Calculated properties

Q: What does r2SCAN with HSE06 band edges give for an Ag substitutional in Ge (remark: an unsure finite-size correction; this method missed its lab check on levels)?
A: The no-phonon line energy for electron trapping by the defect in charge state 0 is 0.41 eV.

Task: estimate the DFT (LDA) result for ZnO:Cd (25 cat%), layered hexagonal structure with the layers fixed flat (σ = 0, single SQS configuration, Zn36Cd12O48) (remark: not checked against measurements).
Answer: energy relative to the wurtzite phase 108.9 meV per formula unit